First-principles data

ordered Zr0.5Ti0.5Si2 (space group Amm2), hafnium replacing titanium, sublattice concentration 1/5
functional: PBEsol
ΔE_sub: 0.07 eV

ScTaB2 (space group Pmn21)
functional: PBEsol
formation energy from the elements: -0.68 eV per atom

ZnAuGe2 (space group Pmn2_1)
functional: PBEsol
DOS within ~0.2 eV of EF: 0.405 states/eV per atom

A15 Nb3Ge (space group Pm-3n), neutral C interstitial, 32-atom cell, Nb-rich
functional: PBEsol
defect formation energy: 1.22 eV